HSE06 gives Ca3Pt3NiPd2Ge6 [F222] (remark: doubtful: it includes the strain energy of another functional's geometry) an enthalpy of mixing ΔH_mix from the I-4m2 end members CaPtPdGe2 and CaPtNiGe2 of -7.942 meV/atom.

HSE06 predicts that a (110) film of HgTl (thickness of about 11 Å, with substitution of the outermost Hg by Li) (remark: doubtful) has an average DOS within approximately ±0.2 eV of the Fermi level of 0.344 states/eV per atom.

PBEsol predicts that a neutral Pd vacancy defect (Vac_Pd) (site 1 of 4) in Nb2Pd9Bi [P4/mmm, tetragonal] (supercell size: 24 atoms, reference: pure elements) has a defect formation enthalpy ΔH_f of 0.64 eV.

r2SCAN predicts that P incorporated on the Se sublattice (P_Se) (next to 2 Cd and 2 Zn) in Cd2Zn3Se2Te3 [Cm, monoclinic] (on 1 of 6 sublattice sites) has a lattice parameter a of 14.27 Å, a lattice parameter b of 4.306 Å, a c of 10.53 Å, a doped-site bond distance d_avg, averaged over the 4 nearest neighbours of 2.405 Å and a relative variation of the volume per atom of -0.994 %.

PBEsol gives Cd2Zn3S3Se2 [R3m, rhombohedral] a computed largest eigenvalue gap in the neighborhood of the Fermi level of 0.645 eV and a computed HOMO-LUMO gap of 0.645 eV.

r2SCAN gives S incorporated on the O sublattice (S_O) in Ba3Ta4O12 [Im-3m, cubic] (S doping level: 8.33%) an average DOS within approximately ±0.4 eV of the Fermi level of 0.208 states/eV per atom.

PBEsol gives a neutral Bi vacancy defect (Vac_Bi) (12-fold site) in MgBi2 [C2/m, monoclinic] (supercell size: 36 atoms) an average DOS within approximately ±0.4 eV of the Fermi level of 0.471 states/eV per atom.

PBEsol predicts that a (001) film of TaSn (thickness of about 11 Å, with substitution of the outermost Sn by Ga) has a workfunction of 4.18 eV.

SevenNet-0 (machine-learned potential) gives La3IrAu [Cmcm, orthorhombic] a heat of formation of -0.72 eV per atom.

rev-vdW-DF2 gives the (100) surface of Mg2Ru2Sn [P4/mbm] (9.9 Å film) (remark: doubtful: it includes the strain energy of another functional's geometry) a γ_surf of 1.55 J m-2.

r2SCAN predicts that the Rh3In4 (10-11) surface [R-3m, rhombohedral] (slab thickness = 11.5 Å) has a mean distance to the closest neighbouring atom of 2.672 Å, a film thickness (nucleus to nucleus) of 10.52 Å and a min. internuclear distance of 2.617 Å.

PBEsol gives In2STe2 [Imm2] a computed band gap E_g of 0.89 eV.